* Tl2Mg12Zn12Te13Se13 (P1), (010) surface: r²SCAN surface energy 0.48 J m-2